DFT results

Task: estimate the DFT (PBE) result for MgSnZn4O6 in Cm.
Answer: directionally averaged hole effective mass (harmonic mean) 2.361 m₀